crystal & system & functional & remark & quadrupole coupling C_Q of ⁶⁷Zn [MHz] \\
\hline
amorphous InGaZnO$_4$ quenched at 3 K/ps & Zn atom (bonded to 4 O at 1.97 to 2.07 Å), defect-free quenched configuration #8 & r2SCAN with semicore states & such values missed their lab check; a learned potential made the glass & 26.9 \\